Computed values

Task: estimate the r²SCAN result for InNaAg2Br4 (space group P2/m).
Answer: formation energy -0.92 eV per atom

Task: estimate the r²SCAN result for Al4InPAs4 (space group R3m) (+3% biaxial strain in the (0001) plane) (remark: without LO-TO splitting).
Answer: highest zone-center phonon 430 cm⁻¹

Task: estimate the r²SCAN result for CrHf2N3 (space group Immm) (+0.75% biaxial strain in the (001) plane) (remark: without LO-TO splitting).
Answer: highest zone-center phonon 638 cm⁻¹

Q: What does PET-OMAD-S (machine-learned potential) give for CuSr2O3 (space group Immm) (remark: without LO-TO splitting)?
A: The highest zone-center phonon is 524 cm⁻¹.

Q: What does M05-2X give for Al2GaBP4 (space group R3m) (+1.2% biaxial strain in the (0001) plane)?
A: The calculated smallest direct gap is 3.919 eV.

Task: estimate the HSE result for Mo3Se2Te4 (space group P3m1).
Answer: calculated band gap 0.67 eV

Task: estimate the r²SCAN result for IrB (space group P-6m2) (remark: without LO-TO splitting).
Answer: highest zone-center phonon 555 cm⁻¹

Q: What does DFT-LDA give for Cs2SiH6 (space group Fm-3m)?
A: The electron effective mass is 0.41 electron masses.

Q: What does GW (G0W0 from r²SCAN) give for GaInNa2H4 (space group Amm2) (+1.6% uniaxial strain along [001])?
A: The calculated smallest direct gap is 1.970 eV.

Task: estimate the MACE-MPA-0 (machine-learned potential) result for WZ InP (-0.8% uniaxial strain along [11-20]).
Answer: energy relative to the unstrained cell 0.396 meV/atom and uniaxial stress, positive in tension -0.596 GPa

Q: What does HISS give for VCu3 (space group Pm-3m)?
A: The lowest optical phonon at the zone centre (negative if imaginary) is 147.6 cm⁻¹.

Q: What does GGA-PBEsol give for Ca2BaP2 (space group P-3m1) (+1.5% uniaxial strain along [11-20]) (remark: without LO-TO splitting)?
A: The highest zone-center phonon is 243 cm⁻¹.

Task: estimate the GGA-PBEsol result for Hf2GeN (space group P6_3/mmc) (remark: without LO-TO splitting).
Answer: highest zone-center phonon 548 cm⁻¹

Task: estimate the DFT-LDA result for Mn2As (space group P4/nmm) (+3% uniaxial strain along [100], other dimensions held).
Answer: density of states within about 0.2 eV of the Fermi level 1.069 states/eV per atom, spin polarisation near the Fermi level -31.00 % and largest spin moment on one atom 3.275 μB
When unstrained Mn2As (Cu2Sb (C38) type, P4/nmm) is measured, the ordered moment is 3.7 μB (for Mn, 298 K, A site, neutron diffraction).

Q: What does GGA-PBEsol give for BeZn5S4Te2 (space group P3m1)?
A: The electron effective mass is 0.16 electron masses.

Q: What does rSCAN give for 3R-MoS2 (space group R3m) (-2% uniaxial strain along [1-100])?
A: The calculated band gap is 1.13 eV.

Task: estimate the r²SCAN result for Pb4ZnSe2Te3 (space group I-4m2) (on the lattice of ZnHg4Se2Te3).
Answer: lowest optical phonon at the zone centre (negative if imaginary) -73.39 cm⁻¹

Task: estimate the HSE result for Mg2Na2PAs (space group P4mm) (remark: doubtful: it includes the strain energy of another functional's geometry).
Answer: formation energy -0.72 eV per atom

Q: What does GGA-PBEsol give for Ba4Zn2SbAsBi2 (space group Cm) (on the lattice of Sr4Zn2SbAsBi2)?
A: The lowest optical phonon at the zone centre (negative if imaginary) is 28.52 cm⁻¹.

Task: estimate the SCAN+rVV10 result for FeNiP (space group P-62m).
Answer: density of states within about 0.2 eV of the Fermi level 0.630 states/eV per atom, spin polarisation near the Fermi level -37.08 % and largest spin moment on one atom 2.235 μB

Q: What does GGA-PBEsol give for Ga2AlInAs4 (space group I-4)?
A: The volume is 24.0 Å³ per atom.

Q: What does HSEsol give for AgCu7O4 (space group C2/m)?
A: The calculated band gap is 1.80 eV.

Q: What does PET-OMAD-S (machine-learned potential) give for ordered AlP0.5Sb0.5 (space group P3m1) (+1% biaxial strain in the (0001) plane)?
A: The lowest optical phonon at the zone centre (negative if imaginary) is 67.09 cm⁻¹.

Task: estimate the GGA-PBEsol result for L12 Ni3Si.
Answer: density of states within about 0.2 eV of the Fermi level 0.555 states/eV per atom and mean Fermi velocity 1.504 10⁵ m/s